At the r²SCAN-L level, InBi (P4/nmm) (+2.4% biaxial strain in the (001) plane, other dimensions held) (remark: doubtful) shows a density of states N(E) averaged over approximately E_F ± 0.2 eV of 0.350 states/eV per atom.
At the PBEsol level, Mg2Cu3Si (No. 166) shows a density of states N(E) averaged over approximately E_F ± 0.2 eV of 0.242 states/eV per atom.
At the HSE06 level, BaLaSn2O6 (No. 225) (on the lattice of BaLaAl2O6) (remark: doubtful: the average over energy may be far from the value at the Fermi level itself, and can even change the other way) shows a density of states N(E) averaged over approximately E_F ± 0.2 eV of 0.153 states/eV per atom.
At the r2SCAN level, Nb5Cr (No. 65) (-3.6% biaxial strain in the (010) plane) (remark: doubtful: the average over energy may be far from the value at the Fermi level itself, and can even change the other way) shows a density of states N(E) averaged over approximately E_F ± 0.2 eV of 1.189 states/eV per atom.